Calculated properties

* tetragonal Ni-Co-Al compound NiCo3Al4 (P4/mmm): r2SCAN+rVV10 ΔE_f -0.58 eV atom⁻¹
* Sc3InO6 (R3): TM (remark: doubtful: it includes the strain energy of another functional's geometry) ΔE_f -3.13 eV atom⁻¹
* hexagonal Mg3Y3RhCuZn (P-62c): r²SCAN ΔE_f -0.41 eV atom⁻¹
* trigonal BaMoPO6 (P312): HSE (remark: doubtful: it includes the strain energy of another functional's geometry) ΔE_f -2.35 eV atom⁻¹